Compound & Method & εs & observed \\
\hline
monoclinic double perovskite Sr₂InNbO₆ & BLYP & 32 & Sr2InNbO6 (phase not stated): static permittivity = 26 (ceramic, microwave frequency) \\